Computed values

At the r2SCAN meta-GGA level, PbSrSe<sub>2</sub> (space group R-3m) (remark: doubtful: it includes the strain energy of another functional's geometry) shows an energy of formation of -1.50 eV/atom.
At the DFT (PBEsol) level, MoHf<sub>2</sub>N<sub>3</sub> (space group P-3m1) (remark: doubtful: it includes the strain energy of another functional's geometry) shows an energy of formation of -1.60 eV/atom.
At the DFT (PBEsol) level, cubic NbN (remark: doubtful: it includes the strain energy of another functional's geometry) shows an energy of formation of -1.20 eV/atom. Experiment gives NbN (phase not stated) a formation enthalpy of -1.218 eV/atom (298 K).
At the DFT (PBEsol) level, MgH2TeO5 (space group C2/c) shows an energy of formation of -1.38 eV/atom.
At the rev-vdW-DF2 level, Ge<sub>3</sub>Ga<sub>2</sub>Te<sub>6</sub> (space group R3m) shows an energy of formation of -0.15 eV/atom.
At the r2SCAN meta-GGA level, MoTiSi<sub>2</sub> (space group Pmm2) shows an energy of formation of -0.36 eV/atom.
At the PET-OMat-S (machine-learned potential) level, PbH<sub>2</sub> (space group Pnma) shows an energy of formation of 0.36 eV/atom.
At the RPBE level, LuYSi<sub>2</sub>O<sub>7</sub> (space group C2) (remark: doubtful: it includes the strain energy of another functional's geometry) shows an energy of formation of -2.97 eV/atom.